First-principles data

According to PBE+D3(BJ), monoclinic ordered AgAsS₁.₅Te₁.₅ [Cm, No. 8] has a density of states at the Fermi level of 0.176 states/eV per atom. At the GGA-PBE level, Mg2BiVN4 [I-4m2] (on the lattice of Mg2BiNbN4) shows a density of states at the Fermi level of 0.328 states/eV per atom.